Calculated properties

Crystal; System; Functional; Remark; Result
single N2 molecule in an interstitial position in amorphous 1:5 Ga-Zn oxide; at a site beside a void where it rests at charge 0 as an N2 molecule, with N bonded to no metal, and N bonded to Zn at 2.45 Å, Fermi level at the conduction band minimum, against N2 gas; r2SCAN meta-GGA; "a learned potential made the glass; not checked against measurements; without dispersion; one site in one model"; E_form, charge state 0 0.22 eV
HfO2 (polar orthorhombic, No. 29) doped with Sc and Ta on 3.12% and 3.12% of the cation sites respectively; stress-free, one quasi-random Hf30ScTaO64 cell; r2SCAN+rVV10; -; "effective coordination number of oxygen 3.4; average first-shell bond length of O 2.127 Å"
aqueous conversion of [VO(C6H5O2)(OH)2] (tetrahedral, singlet, ligand bound by 1 phenolic O, protonated at phenolic O) to [VO(C6H4O2)(OH)(H2O)2] (octahedral, singlet, ligand bound by 2 phenolic O); "balanced by liquid water; ligand, in any protonation state: catecholate"; r2SCAN-D4/SMD//B3LYP-D4 with no outer waters; not checked against measurements; standard ΔG at 25 °C 8.8 kJ/mol
third transition state in the aqueous cleavage of the Si-O bond of Si(OH)3-OTi(OH)3 (a cluster model of a silicate of Ti) by H3PO4; "3 further explicit waters, etchant at 1 mol/L, associative path; at this point: Si-O breaks and H transfer"; ωB97M-V/SMD//B3LYP-D4; -; "Wiberg bond order (WBO) of the silicon–oxygen bond to the leaving group 0.21; intrinsic atomic orbital (IAO) charge on the Si center 1.91 e; IAO-derived partial atomic charge on the O being displaced -0.78 e"